Task: estimate the transition-state theory on HSE06-D3(BJ)//r2SCAN+rVV10 result for the reaction C8H11O2Si* + H2 → C8H12O2Si + H* at a full inhibitor layer of trimethoxy(phenyl)silane (bound by SiPh(OMe)3 + H* → SiC8H11O2* + CH4O; 2.1 per nm²) on OH-terminated amorphous SiO2 (4.1 OH nm⁻²) (1.45 nm² supercell, gas pressure 10 Pa) (remark: r2SCAN+rVV10 missed its lab check on layers' densities and losses; one patch of a glass that a learned potential made; the slab has a lower form).
Answer: Arrhenius activation energy of the reaction from the adsorbed state at 250 °C 2.55 eV, log10 of the rate constant from the adsorbed state in s⁻¹ at 250 °C -15.5, log10(k_rev/s⁻¹) at 250 °C -0.5, Arrhenius activation energy for desorption of the gaseous product at 250 °C 0.69 eV, decadic logarithm of the rate constant for release of the gaseous product from the surface in s⁻¹ at 250 °C 12.3 and log10 of the fraction of impinging molecules that react at 250 °C -27.7